First-principles data

Q: What does r2SCAN give for TiSi3O8 (space group Pmmm)?
A: The elastic-constant Debye temperature TD is 1060 K.

Task: estimate the PET-OMat-S (machine-learned potential) result for orthorhombic CdSiPBi (space group I2_12_12_1).
Answer: elastic-constant Debye temperature TD 206.7 K

Task: estimate the LDA result for monoclinic AsSAt (space group P2_1/m).
Answer: elastic-constant Debye temperature TD 122.0 K

Task: estimate the PBEsol result for monoclinic MgIn2Se2Te2 (space group C2).
Answer: elastic-constant Debye temperature TD 173.8 K